[HSE] TiCo2Si6 (space group P-3m1): electronic density of states near the Fermi level (within about 0.2 eV) = 0.255 states/eV per atom
[GGA-PBEsol] CoCuIn (space group No. 107), at 8 GPa: electronic density of states near the Fermi level (within about 0.2 eV) = 0.619 states/eV per atom, average v_F = 3.145 10⁵ m/s
[DFT-LDA] AlMo4Ti (space group No. 12): electronic density of states near the Fermi level (within about 0.2 eV) = 0.823 states/eV per atom
[HSE] HgGeBi2 (space group I-42d), +1.6% uniaxial strain along [110]: electronic density of states near the Fermi level (within about 0.2 eV) = 0.091 states/eV per atom
[HSE] Mg7Pb (space group No. 187): electronic density of states near the Fermi level (within about 0.2 eV) = 0.296 states/eV per atom
[GGA-PBEsol] Co2Sc3Zr2 (space group No. 12), at 12 GPa: electronic density of states near the Fermi level (within about 0.2 eV) = 1.028 states/eV per atom
[DFT-LDA] GeMn7 (space group No. 225): electronic density of states near the Fermi level (within about 0.2 eV) = 2.003 states/eV per atom, spin polarization near the Fermi level = 9.14 %, maximum local spin moment = 2.549 Bohr magnetons
[r²SCAN] CrTiZr (space group No. 74): electronic density of states near the Fermi level (within about 0.2 eV) = 1.398 states/eV per atom
[GGA-PBEsol] Au3CuRe (space group No. 15), -2% biaxial strain in the (100) plane: electronic density of states near the Fermi level (within about 0.2 eV) = 0.828 states/eV per atom, spin polarization near the Fermi level = -1.61 %, maximum local spin moment = 0.880 Bohr magnetons, mean in-plane stress σ_∥ (positive = tensile) = -7.174 GPa
[r²SCAN] AgBa4MgSn4 (space group No. 8), +4.5% shear strain between [100] and [010]: electronic density of states near the Fermi level (within about 0.2 eV) = 0.401 states/eV per atom, strain energy = 4.638 meV/atom, τ = 0.944 GPa
[DFT-LDA] Ag2As2CaLi2 (space group No. 166), +1.5% uniaxial strain along [0001]: electronic density of states near the Fermi level (within about 0.2 eV) = 0.121 states/eV per atom
[rSCAN] Pd7PbP2 (space group I4/mmm), +2.4% biaxial strain in the (001) plane (remark: doubtful): electronic density of states near the Fermi level (within about 0.2 eV) = 0.486 states/eV per atom
[r²SCAN] AsCdCo2P (space group No. 107): electronic density of states near the Fermi level (within about 0.2 eV) = 0.325 states/eV per atom, spin polarization near the Fermi level = 24.63 %, maximum local spin moment = 0.690 Bohr magnetons
[GGA-PBEsol] Au2CuIn (space group No. 123), on the lattice of Ni2CuIn: electronic density of states near the Fermi level (within about 0.2 eV) = 0.244 states/eV per atom
[TM] RuFe2ZnC (space group P4/mmm), at 10 GPa: electronic density of states near the Fermi level (within about 0.2 eV) = 0.614 states/eV per atom, spin polarization near the Fermi level = -49.22 %, maximum local spin moment = 1.896 Bohr magnetons
[rSCAN] Ni2In-type FeGeMn (space group No. 194): electronic density of states near the Fermi level (within about 0.2 eV) = 0.946 states/eV per atom, spin polarization near the Fermi level = -64.17 %, maximum local spin moment = 3.560 Bohr magnetons
[GGA-PBEsol] Al6CoCu2Ir (space group No. 156): electronic density of states near the Fermi level (within about 0.2 eV) = 0.245 states/eV per atom
[BEEF-vdW] F6PtTa (space group No. 12): electronic density of states near the Fermi level (within about 0.2 eV) = 0.496 states/eV per atom
[HSE12s+SOC] CoIn4Pd (space group No. 123) (remark: doubtful: the run may have ended in a false, metastable or unconverged electronic or spin state): electronic density of states near the Fermi level (within about 0.2 eV) = 0.293 states/eV per atom
[r²SCAN+D3(BJ)] Cd4Ge3Sr (space group No. 123): electronic density of states near the Fermi level (within about 0.2 eV) = 0.194 states/eV per atom
[GGA-PBEsol] MnFePt2Ni4 (space group Pmm2), -0.8% biaxial strain in the (001) plane: electronic density of states near the Fermi level (within about 0.2 eV) = 0.872 states/eV per atom, spin polarization near the Fermi level = -16.36 %, maximum local spin moment = 3.341 Bohr magnetons, strain energy = 1.505 meV/atom, mean in-plane stress σ_∥ (positive = tensile) = -2.343 GPa
[GGA-PBEsol] Bi5InSr2 (space group No. 65): electronic density of states near the Fermi level (within about 0.2 eV) = 0.644 states/eV per atom
[GGA-PBEsol] AgNi4Pd (space group No. 216): electronic density of states near the Fermi level (within about 0.2 eV) = 1.517 states/eV per atom
[r²SCAN+rVV10] TiWSe4 (space group P2/m), on the lattice of HfWSe4: electronic density of states near the Fermi level (within about 0.2 eV) = 0.622 states/eV per atom, arithmetic mean of the Voigt and Reuss shear moduli = 25.09 GPa, Young's modulus E in the Hill approximation = 58.83 GPa, ν_VRH = 0.172
[BEEF-vdW] BaIn3Mg (space group No. 119), +0.75% uniaxial strain along [100]: electronic density of states near the Fermi level (within about 0.2 eV) = 0.347 states/eV per atom, strain energy = 0.258 meV/atom, uniaxial stress σ (positive in tension) = 0.364 GPa
[LAK] AuPd2Ta (space group No. 166): electronic density of states near the Fermi level (within about 0.2 eV) = 0.596 states/eV per atom, average v_F = 5.893 10⁵ m/s
[MS2] ordered W0.5Mo0.5Ni (space group No. 123): electronic density of states near the Fermi level (within about 0.2 eV) = 0.999 states/eV per atom
[SCAN+rVV10] In3AlP4 (space group Cmmm): electronic density of states near the Fermi level (within about 0.2 eV) = 0.449 states/eV per atom
[SCAN] N4Ta2TiZr (space group No. 25): electronic density of states near the Fermi level (within about 0.2 eV) = 0.335 states/eV per atom
[HSE] AgZn5 (space group Cmmm): electronic density of states near the Fermi level (within about 0.2 eV) = 0.274 states/eV per atom
[GGA-PBEsol] Au6TiY2 (space group No. 191) (remark: doubtful): electronic density of states near the Fermi level (within about 0.2 eV) = 0.823 states/eV per atom
[MS1] Ag4AuSc5 (space group No. 123): electronic density of states near the Fermi level (within about 0.2 eV) = 0.691 states/eV per atom